DFT results

Task: estimate the rev-vdW-DF2 result for Ir(acac)(CO)2 adsorbed on Ir(111) precovered with 1.2 acac per nm² (1.61 nm² cell, acac: acetylacetonate).
Answer: nearest-neighbor distance from adsorbate Ir to surface Ir 2.58 angstrom, shortest C-Ir distance (adsorbate C, surface Ir) 1.95 angstrom, maximum C-C bond length within the adsorbate 1.50 angstrom, d(Ir–O) in the adsorbate 2.05 angstrom, r_max(C–O), adsorbate-internal bonds 1.29 angstrom and d(Ir–C) in the adsorbate 2.06 angstrom